Compound; System; Method; Remark; σ_ion (total, electron impact, 10 eV) [Å²]; σ_ion (total, electron impact, 12 eV) [Å²]; σ_ion (total, electron impact, 15 eV) [Å²]; σ_ion (total, electron impact, 20 eV) [Å²]; σ_ion (total, electron impact, 30 eV) [Å²]; σ_ion (total, electron impact, 50 eV) [Å²]
gaseous SiI(NMe2)3; name: tris(dimethylamino)iodosilane; binary-encounter-Bethe (BEB) theory on Hartree-Fock orbitals with an ωB97M-V threshold; not checked against measurements; 1.34; 3.18; 6.21; 12.7; 22.4; 30.1
gaseous AlMe2(OPh); name: dimethyl(phenoxo)aluminium; binary-encounter-Bethe (BEB) theory on Hartree-Fock orbitals with an ωB97M-V threshold; not checked against measurements; 0.526; 1.41; 3.32; 8.07; 15.1; 21.0
gaseous Rh(SiH3)(CO)4; name: tetracarbonyl(silyl)rhodium; binary-encounter-Bethe (BEB) theory on Hartree-Fock orbitals with an ωB97M-V threshold; "not checked against measurements; Hartree-Fock's electronic state may differ from DFT's"; 0.260; 0.896; 2.33; 5.19; 11.2; 16.7
gaseous BiH3; name: bismuth trihydride; binary-encounter-Bethe (BEB) theory on Hartree-Fock orbitals with an ωB97M-V threshold; not checked against measurements; 0.0368; 0.500; 1.86; 3.57; 5.44; 6.34